DFT results

Formula  Space group  Theory  Electronic DOS in a window of about ±0.2 eV centered on the Fermi energy [states/eV per atom]  Mean magnitude of the group velocity on the Fermi surface [10⁵ m/s]  Drude plasma energy ħω_p averaged over directions [eV]  Basal-plane Drude plasma energy ħω_p [eV]  Free-carrier plasma energy in the c direction [eV]  ρ_0λ averaged over transport directions [10⁻¹⁶ Ω m²]
AlCu₃  I4/mmm  DFT (PBEsol)  0.310  9.384  8.516  8.680  8.179  7.176